Simulation summary

RuLuNaH₆ (F4̄3m, #216) | DFT-PBEsol | calculated bandgap energy 2.53 eV
LiInC (F-43m) | TM | ΔEf 0.37 eV/atom
AgIr₂Sc₃ (Cmmm, #65) | HSE12 | DOS near EF (about ±0.2 eV) 0.376 states/eV per atom
BaAu3Ge (I4mm) | optB86b-vdW (remark: doubtful: it includes the strain energy of another functional's geometry) | ΔEf -0.54 eV/atom
Ca₂RbCl₅ (Immm, #71) | r2SCAN+D3(BJ) | calculated bandgap energy 5.31 eV
CaSrSi (P4₂/mmc, #131) | PET-OMat-S (machine-learned potential) (remark: without LO-TO splitting) | maximum zone-center phonon frequency (no LO-TO splitting) 225 cm-1
PdPtTa₂ (Cmmm, #65) | DFT-PBEsol | lowest zone-center optical phonon frequency (negative if imaginary) 64.75 cm-1
MoTi₄ (I4/m, #87) | PET-OMAD-S (machine-learned potential) | V/N 16.2 Å3/atom
AgIrBa₂C (P4/mmm, #123) | DFT-PBEsol | lowest zone-center optical phonon frequency (negative if imaginary) 19.20 cm-1
RuFrCl₆ (R3̄, #148) | DFT-PBEsol (remark: not the ground state) | K0 10 GPa
TiCu₃LiSe₄ (P4̄3m, #215) | WC | lowest zone-center optical phonon frequency (negative if imaginary) 66.00 cm-1
In₃Na₃SeS₅ (P31m, #157) | DFT (LDA) | calculated smallest direct gap 1.545 eV